Crystal & Space group & System & Theory & Net spin moment of the cell [μB] & Largest spin moment on one atom [μB] \\
\hline
α-quartz GeO2 & P3121 & Cd-on-Ge substitution, 16.7% Cd & MS2 & 2 & 0.459 \\